{"compound": "vacancy-ordered double perovskite Rb₂SnBr₆", "method": "HSE06+D3", "volume [Å³/atom]": 32.3}